DFT results

* YAlN2 in P4/mmm, fixed YScN2 cell: PET-MAD-S 1.6 (machine-learned potential) lowest optical phonon at the zone centre (negative if imaginary) -348.6 cm⁻¹